DFT results

Task: estimate the r²SCAN result for LaNa₂SSbTe₃ (Pm, no. 6).
Answer: theoretical density 4.749 g cm⁻³, mean NN distance 2.934 Å, unit-cell parameter a 7.800 Å, b lattice parameter 4.384 Å, unit cell dimension c 7.879 Å and interaxial angle β in the conventional cell 110.5 °

Q: What does OFR2 give for Ag substituting for Sb in Hf4SbAs2P (P-6m2) (1 in 4)?
A: The mean density of states in a window of roughly ±0.4 eV centred on EF is 0.382 states/eV per atom.

Q: What does SevenNet-l3i5 (machine-learned potential) give for the (110) surface of Mg2Sc3Cu (P4/mmm) (9.2 Å film)?
A: The surface formation energy is 0.79 J m⁻².

Q: What does r²SCAN give for a neutral vacancy on the K sublattice in AgKSe (P4/nmm, no. 129) (24-atom simulation cell, with respect to the elemental phases)?
A: The formation energy E_f is 2.47 eV.

Q: What does HSE give for a (001) slab of ferropseudobrookite (FeO₅Ti₂) (20.0-Å-thick slab)?
A: The maximum site-projected spin moment is 3.546 μ_B.

Task: estimate the r2SCAN+D3(BJ)-ATM result for Se replacing Br (site 1 of 4) in Br₄CsTl (P2₁2₁2₁, no. 19) (doped with 6.25% selenium) (remark: doubtful).
Answer: computed electronic gap between occupied and empty levels 0.000 eV

Task: estimate the r²SCAN result for Ca₂N₅W₂ (C2/m, no. 12).
Answer: mean density of states in a window of roughly ±0.2 eV centred on EF 0.171 states/eV per atom

Task: estimate the HSE result for Al₇GaN₄P₄ (P1, no. 1).
Answer: heat of formation -0.82 eV per atom

Task: estimate the HSE result for In₅LiS₄Se₄ (P4̄2m, no. 111).
Answer: heat of formation -0.75 eV per atom

Q: What does r²SCAN give for MoN₅Ta₂W₂ (P6̄m2, no. 187) (remark: doubtful: the cell's symmetry or starting geometry may have kept it from a lower structure)?
A: The unit cell dimension c is 14.40 Å.

Task: estimate the PBEsol+D3(BJ) result for Sb replacing Se in a sheet of In₂S₂Se (doped with 25% antimony) (remark: doubtful).
Answer: net spin magnetization integrated over the cell 0.313 μ_B and maximum site-projected spin moment 0.056 μ_B

Q: What does GGA-PBEsol give for Ca₂Cl₃O₂ (C2/m, no. 12) (remark: without LO-TO splitting)?
A: The highest-frequency Γ mode without LO–TO splitting is 1144 cm-1.

Task: estimate the mBEEF result for CaCr₂O₆ (C2/m, no. 12) (remark: doubtful).
Answer: me* 2.76 mₑ

Task: estimate the r²SCAN result for Al₃PdRh₂Zr₃ (P6̄2m, no. 189).
Answer: heat of formation -0.90 eV per atom

Task: estimate the HSE result for Bi₂PTi₆ (P6̄2m, no. 189).
Answer: mean density of states in a window of roughly ±0.2 eV centred on EF 0.550 states/eV per atom

Task: estimate the r2SCAN+rVV10 result for As₄Mg (P2₁/c, no. 14).
Answer: me* 0.31 mₑ